Computed values

rev-vdW-DF2 run on SiI₃OCH₃ on Si-terminated NbSi₂(10-12) finished: ΔE_ZPE upon adsorption = 0.01 eV, sum of net atomic Bader charges over the adsorbate = -0.03 e, adsorption-induced work function change at a coverage of one adsorbate per 1.53 nm² = -0.52 eV, upper end of the adsorbate's harmonic vibrational spectrum = 3035 cm⁻¹
rev-vdW-DF2 run on BH₂OH adsorbate on Mo(111) finished: ΔE_ZPE upon adsorption = -0.03 eV, sum of net atomic Bader charges over the adsorbate = -0.82 e, adsorption-induced work function change at a coverage of one adsorbate per 1.2 nm² = -0.16 eV, upper end of the adsorbate's harmonic vibrational spectrum = 3583 cm⁻¹
rev-vdW-DF2 run on C₂H₄ adspecies on the Si-terminated (011) surface of IrSi (cell axes b < a < c) finished: ΔE_ZPE upon adsorption = 0.06 eV, sum of net atomic Bader charges over the adsorbate = -0.71 e, adsorption-induced work function change at a coverage of one adsorbate per 1.57 nm² = -0.16 eV, upper end of the adsorbate's harmonic vibrational spectrum = 3009 cm⁻¹
rev-vdW-DF2 run on CH3NH2 adsorbed on W(110) finished: ΔE_ZPE upon adsorption = 0.08 eV, sum of net atomic Bader charges over the adsorbate = 0.05 e, adsorption-induced work function change at a coverage of one adsorbate per 1.14 nm² = -0.83 eV, upper end of the adsorbate's harmonic vibrational spectrum = 3373 cm⁻¹
rev-vdW-DF2 run on adsorbed C₂H₄ on Al-terminated θ-CuAl₂(001) finished: ΔE_ZPE upon adsorption = 0.03 eV, sum of net atomic Bader charges over the adsorbate = -1.36 e, adsorption-induced work function change at a coverage of one adsorbate per 1.46 nm² = -0.01 eV, upper end of the adsorbate's harmonic vibrational spectrum = 2936 cm⁻¹
rev-vdW-DF2 run on CH₃C(CH₃)O adsorbate on the N/Ti-terminated TiN(100) facet finished: ΔE_ZPE upon adsorption = 0.02 eV, sum of net atomic Bader charges over the adsorbate = -0.95 e, adsorption-induced work function change at a coverage of one adsorbate per 1.07 nm² = 0.55 eV, upper end of the adsorbate's harmonic vibrational spectrum = 2985 cm⁻¹
rev-vdW-DF2 run on Br adatom on the Al-terminated (110) surface of γ-TiAl finished: ΔE_ZPE upon adsorption = 0.02 eV, sum of net atomic Bader charges over the adsorbate = -0.81 e, adsorption-induced work function change at a coverage of one adsorbate per 1.37 nm² = 0.17 eV, upper end of the adsorbate's harmonic vibrational spectrum = 136 cm⁻¹
rev-vdW-DF2 run on Co(iPr-amd)2 adsorbed on Co(0001), iPr-amd: N,N'-diisopropylacetamidinate finished: ΔE_ZPE upon adsorption = -0.05 eV, sum of net atomic Bader charges over the adsorbate = -0.50 e, adsorption-induced work function change at a coverage of one adsorbate per 1.33 nm² = -1.86 eV, upper end of the adsorbate's harmonic vibrational spectrum = 3106 cm⁻¹